Calculated properties

r²SCAN gives the (011) surface of ZnGeAsP (I212121) a surface energy γ of 0.83 J/m². r²SCAN gives the (331̄) surface plane of HgMg₂Te₃ (Cc, no. 9) a surface energy γ of 0.30 J/m². r²SCAN predicts that the (201) surface plane of GaLaNi (Pnma, no. 62) (without spin polarization) has a surface energy γ of 1.11 J/m². r²SCAN gives the (123̄2) surface plane of Gd₃InO₆ (R3̄, no. 148) a surface energy γ of 1.34 J/m². r²SCAN gives the (111) surface plane of Be₃Fe (Pm3̄m, no. 221) a surface energy γ of 2.61 J/m². r²SCAN gives the (0001) surface plane of Ga₃HfZn₃ (R3̄m, no. 166) a surface energy γ of 1.02 J/m². r²SCAN predicts that the (001) surface plane of anti-Ruddlesden-Popper Ba₄OSb₂ has a surface energy γ of 0.33 J/m². r²SCAN+rVV10 gives the (001) surface plane of Cl₂GeI₂ (C2/c, no. 15) a surface energy γ of 0.09 J/m². r²SCAN+rVV10 predicts that the (321) surface plane of MnSnTe₄Tl₂ (I4̄2m, no. 121) has a surface energy γ of 0.40 J/m². r²SCAN predicts that the (102̄) surface plane of LaNiO₆RuSr (Pc, no. 7) (remark: may be polar) has a surface energy γ of 1.37 J/m². r²SCAN gives the (120) surface plane of ordered MgSe₀.₈S₀.₂ (I4̄, no. 82) a surface energy γ of 0.56 J/m². r²SCAN+U gives the (121) surface of NaDyTi2O6 (Imm2) a surface energy γ of 1.20 J/m². r²SCAN predicts that the (110) surface plane of InPtTi₆ (Fm3̄m, no. 225) has a surface energy γ of 1.91 J/m². r²SCAN+U gives the (001) surface plane of FeLiMnO₄ (Imma, no. 74) a surface energy γ of 1.13 J/m². r²SCAN gives the (0001) surface of PdZrF6 (Fm-3m) a surface energy γ of 0.48 J/m². r²SCAN predicts that the (201̄) surface plane of B₂CRe₂Sc₂ (C2/m, no. 12) has a surface energy γ of 2.21 J/m². r²SCAN gives the (10-1) surface of LiV2N3 (C2/m) a surface energy γ of 0.78 J/m². r²SCAN predicts that the (100) surface plane of elpasolite F₆InNaRb₂ has a surface energy γ of 0.45 J/m². r²SCAN+U predicts that the (011̄2) surface plane of Ni₄O₈Sr (R3̄m, no. 166) has a surface energy γ of 0.84 J/m². r²SCAN+rVV10 gives the (010) surface plane of Hg₂S₃Zn (Cmc2₁, no. 36) a surface energy γ of 0.42 J/m². r²SCAN gives the (301) surface of nickelskutterudite (NiAs3) (Im-3) (no spin) a surface energy γ of 0.76 J/m². GGA-PBEsol predicts that the (130) surface plane of Fe₂Hf₃Si₃ (Cmcm, no. 63) (without spin polarization) has a surface energy γ of 2.31 J/m². r²SCAN+rVV10 predicts that the (22-1) surface of MgBe2Se3 (Cc) has a surface energy γ of 0.80 J/m². r²SCAN gives the (100) surface of MgCd (Pmma) a surface energy γ of 0.58 J/m². r²SCAN predicts that the (321) surface plane of CrIn₄ (Im3̄m, no. 229) has a surface energy γ of 0.77 J/m². r²SCAN gives the (110) surface plane of marcasite-type osmium diphosphide a surface energy γ of 2.12 J/m². r²SCAN+rVV10 predicts that the (112̄) surface plane of C₆H₅OF (fluorophenol) (P2₁, no. 4) has a surface energy γ of 0.17 J/m². r²SCAN predicts that the (211) surface plane of Co₂CuGe₂ (Pmma, no. 51) has a surface energy γ of 1.58 J/m². r²SCAN+rVV10 gives the (100) surface plane of HgSeTe₂Zn₂ (Cmc2₁, no. 36) a surface energy γ of 0.37 J/m². r²SCAN gives the (010) surface plane of monoclinic copper germanium sulfide (Cc, no. 9) a surface energy γ of 0.48 J/m². r²SCAN gives the (210) surface plane of A15 Mo₃Sn a surface energy γ of 2.35 J/m². r²SCAN+rVV10 predicts that the (111̄) surface plane of Cu₂GeHgSe₂Te₂ (C2, no. 5) has a surface energy γ of 0.51 J/m².